Computed values

| crystal | symmetry | system | functional | remark | result |
|---|---|---|---|---|---|
| isolated neutral Cs–Tl atom pair | - | state: lowest found, ratio: interaction energy / unscreened nuclear repulsion energy | scalar-relativistic r2SCAN | not checked against measurements | screening function χ at an internuclear separation of 0.4 Å 0.0582; screening function χ at an internuclear separation of 0.45 Å 0.0460; screening function χ at an internuclear separation of 0.5 Å 0.0371; screening function χ at an internuclear separation of 0.6 Å 0.0250; screening function χ at an internuclear separation of 0.7 Å 0.0170; screening function χ at an internuclear separation of 0.8 Å 0.0119 |
| reaction NH2* + NH* → NH3* + N* on Hf/N-terminated HfN(100) | - | - | rev-vdW-DF2 | the program warned about an electronic state | length of the breaking N-H bond in the transition state 1.44 Å; dTS(N-H), forming bond 1.26 Å; magnitude of the TS imaginary frequency with the slab atoms held fixed 1165 cm^-1; q_Bader(ads) at the TS -1.53 e; zero-point energy contribution to the forward activation barrier -0.09 eV |
| isolated neutral Sc–Ti atom pair | - | lowest electronic state found, classical scattering, repulsive part of the potential, Ti projectile on a stationary Sc target, lab-frame energy | scalar-relativistic r2SCAN | not checked against measurements | nuclear stopping cross section at 206 eV 330 eV Å²; nuclear stopping cross section at 619 eV 581 eV Å²; nuclear stopping cross section at 2065 eV 998 eV Å²; nuclear stopping cross section at 6194 eV 1400 eV Å² |
| α-Al2O3 | R-3c | interstitial Ir, net spin 1 μB at charge 0 and 0 μB at charge -1, in a metastable form at charge 0 | DD-r2SCAN | one charge is never the lowest (negative U); such values missed their lab check | photoluminescence linewidth at 0 K for recombination of a conduction-band electron with the defect in charge state 0 0.54 eV; PL band width W(0 K) for hole capture by the -1 state 0.58 eV |
| cubic TiN (titanium nitride) | Fm-3m, No. 225 | close-packed A-type ledge, whose riser is a square microfacet, on the (111) face (nitrogen termination), unreconstructed single-layer step, vicinal (112) surface, terrace width 6.9 Å, second most stable edge termination in PBEsol at mid-range chemical potentials, lowest-coordinated atom Ti (CN 3), deficit of 1.3 N atoms per period relative to bulk and terraces, for the Ti atom with CN 3 (cutoff 2.53 Å) | DFT (PBEsol) | - | outward displacement from the bulk position normal to the vicinal surface -0.23 Å; mean bond strain with respect to the bulk crystal -7.1 %; centre of the occupied d band (εd − EF) -2.96 eV |
| interstitial F in amorphous InGaZnO4 of low density (5.24 g/cm³) | - | mean over sites, Fermi level at the conduction band minimum, against ½F2 | HSE06 hybrid DFT | a learned potential made the glass; not checked against measurements | energy of formation for charge state -1 -3.27 eV |
| Ru(0001)-(2×2) with 0.25 ML of O in hcp sites | - | Cr atom (in C5CrO5; bonded to 5 C, and to 3 Ru of the surface) of reacted Cr(CO)6 (split into C5CrO5 (on Ru) and CO (on Ru)), adsorbate coverage of 0.99 per nm² | r2SCAN ΔSCF on r2SCAN+rVV10 geometries | not checked against measurements; other products may be lower; less sure for a transition metal in a compound | chromium 2p3/2 core-electron binding energy shift (ΔCEBE) from Cr bonded to 6 C in gaseous Cr(CO)6, after addition of the work function of the surface without adsorbate -2.42 eV; initial-state contribution to ΔCEBE(Cr 2p3/2) w.r.t. Cr bonded to 6 C in an isolated Cr(CO)6 molecule, with the work function φ of the adsorbate-free slab added 0.22 eV; screening contribution to the Cr 2p3/2 binding energy shift with respect to Cr bound to 6 C in gaseous Cr(CO)6, with the work function of the adsorbate-free surface added -2.64 eV |
| H2F3⁻-induced splitting of the Si–N bond of the water-solvated silicon nitride cluster SiF3-NHSiH3 | - | associative attack at 1 molar etchant, with 3 more water molecules included explicitly | r2SCAN-D4/SMD//B3LYP-D4 | this method missed its lab check | free energy of adduct intermediate IM3 with respect to the isolated reactants at 25 °C -68.5 kJ mol⁻¹; Gibbs free energy of the fourth transition state (H transfer) relative to the separated reactants at 25 °C -52.2 kJ mol⁻¹; relative Gibbs energy of intermediate 4 (adduct, 25 °C, separated reactants taken as zero) -56.6 kJ mol⁻¹; Gibbs free energy at 25 °C of the fifth transition structure (breaking Si–N bond) referenced to the infinitely separated reactants -30.3 kJ mol⁻¹; product-complex free energy at 25 °C, referenced to the free reactants -66.5 kJ mol⁻¹ |
| GaN | P63mc | I2 stacking fault on (0001), with 2×10²⁰ free holes per cm³ | PBEsol on r2SCAN geometries | not checked against measurements | fault energy per unit area 42.7 mJ/m² |
| S-decorated Σ3(112)/[1-10] STGB in fcc-Rh | - | interstitial occupancy, solute areal density of 2.83×10¹⁴ cm⁻² | PBEsol + Landauer transport | the same calculation in r2SCAN missed its lab check on pure metals' clean boundaries; the functionals differ widely on the added resistance; may not be converged | change in specific resistance relative to the clean grain boundary -0.012 fΩ m²; area-specific resistance 0.373 fΩ m²; average probability of electron reflection 46.2 %; Landauer G/A 1.237 ×10¹⁵ S/m² |
| gas-phase reaction Ga(OAc) → Ga + OAc | - | - | a collision-limit estimate on ωB97M(2)//PBE0-D3(BJ) | not checked against measurements | upper limit of log10 k∞ (k∞ in s⁻¹) at 200 °C -34.4; upper limit of log10 k∞ (k∞ in s⁻¹) at 300 °C -25.5; upper limit of log10 k∞ (k∞ in s⁻¹) at 400 °C -19.3 |
| CH3C(CH2)NCH(ads) on CoSi2(111) with Si termination | - | - | r2SCAN+rVV10//rev-vdW-DF2 | the same calculation in rev-vdW-DF2 missed its lab check | reaction energy to form it from the gases CH4, NH3 and H2 4.60 eV |
| the reaction NH* + O* → OH* + N* on Ni/Si-terminated NiSi(111) | - | - | rev-vdW-DF2 | this method missed its lab check; a much lower path may exist | E_act vs. separately adsorbed reactants 1.28 eV |
| amorphous phase of In-Ga-Zn-O with 2:2:1 cation stoichiometry | - | O atom (bonded to 1 In and 2 Ga; 2.03 Å from the defect) at interstitial H (charge +1; as a hydroxyl; nearest metals Ga at 2.4 Å, Zn at 2.6 Å, In at 2.7 Å, Ga at 2.8 Å and In at 2.9 Å) | LAK on r2SCAN geometries | such values missed their lab check; a learned potential made the glass | ¹⁷O quadrupolar coupling constant C_Q -4.65 MHz |
| F-terminated Si0.5Ge0.5(100)-(2×1) with one F per dimer atom | - | etch step F2(g) → F (on a further Si) + F (on the site's own Si and its neighbour Ge), with the surface's Si-Ge parted (the first reaction of F2 near the Si-Si back bond of (*Ge)(*GeF)(*Si)SiF), at a site with one Si that starts bonded to F at 1.59, Si at 2.35, Ge at 2.39 and Ge at 2.47 Å, 1.22 nm² cell | RPBE//r2SCAN+rVV10 | r2SCAN+rVV10 missed its lab check on barriers; another bond may react more easily; one random arrangement of the alloy; the saddle may be that of another motion | energy barrier from the adsorbed reactants to the transition state -0.13 eV; ΔETS vs. isolated reactants 0.13 eV; reverse activation energy 6.02 eV; overall activation barrier ΔE‡ (largest uphill difference between any state and a subsequent one) 0.26 eV |
| a-InGaO (In:Ga = 2:1) | - | 12 O atoms (those within 4 Å of the defect) at interstitial H (charge -1; as H on metal; nearest metals In at 1.9 Å, Ga at 2.4 Å, In at 2.6 Å, Ga at 2.9 Å and In at 3.0 Å) | r2SCAN meta-GGA | not checked against measurements; a learned potential made the glass; usually not the lowest form at this charge; without the cell's charged background, about 0.2 eV higher per unit of positive charge | average defect-induced change in the initial-state O 1s binding energy of the same atoms -0.07 eV |